[r2SCAN] Mg2Hg2SF6 (space group No. 227): principal EFG component Vzz at the Hg site = -55.5 ×10²¹ V/m², Hg quadrupolar asymmetry parameter ηQ = 0.00
[r2SCAN+rVV10] La6RuIr2Cl3 (space group No. 12): principal EFG component Vzz at the Ir site = -22.0 ×10²¹ V/m², Ir quadrupolar asymmetry parameter ηQ = 0.06